amorphous In-Ga-Zn-O (In:Ga:Zn = 1:4:1), O atom (bonded to 1 In and 2 Ga; 2.50 Å from the defect) at interstitial H (charge -1; as H on metal; nearest metals Ga at 1.5 Å, Ga at 2.6 Å, Ga at 2.6 Å, In at 2.9 Å and Zn at 3.2 Å) / r2SCAN (remark: such values missed their lab check; a learned potential made the glass; usually not the lowest form at this charge; includes a lasting rearrangement of the glass) / quadrupole coupling C_Q of ¹⁷O: 5.52 MHz / field-gradient asymmetry η: 0.67
the reaction CH3CH2I* → CH2CH2I* + H* on Rh(111) precovered with 1.9 acac per nm², 1.57 nm² cell, acac: acetylacetonate / optB88-vdW//rev-vdW-DF2 (remark: the same calculation in rev-vdW-DF2 missed its lab check on clean surfaces' barriers; any barrier to entering the layer is left out) / energy of the transition state relative to the gas-phase reactant: -0.16 eV